Computed values

## tetragonal IrRuBaGe<sub>2</sub> (I-4m2)
r2SCAN meta-GGA results
phonon energy at which the cumulative resistivity at 77 K reaches 50% of its total: 10 meV